Simulation summary

formula; space group; case; method; result
WMo₆; #139; -; r²SCAN; "a 3.157 angstrom; length of lattice vector c 22.10 angstrom; crystal density 11.45 g cm⁻³; average nearest-neighbor distance 2.734 angstrom"
La₆As₂SbBi₃; #12; -; r²SCAN; "a 20.00 angstrom; unit cell dimension b 4.577 angstrom; length of lattice vector c 9.196 angstrom; crystal density 7.027 g cm⁻³; average nearest-neighbor distance 3.182 angstrom; angle between the a and c axes of the conventional cell 103.5 deg"
Sn₃ZnS₄; #166; -; r²SCAN; "a 3.974 angstrom; length of lattice vector c 39.22 angstrom; crystal density 5.107 g cm⁻³; average nearest-neighbor distance 2.788 angstrom"
C3I3N3; R-3c; at 1.5 GPa; HSE06+D3; "a 7.747 angstrom; length of lattice vector c 21.38 angstrom; crystal density 4.113 g cm⁻³; average nearest-neighbor distance 1.576 angstrom; smallest first-neighbour distance of carbon 1.328 angstrom; distance from C to its farthest first-shell neighbor 1.328 angstrom"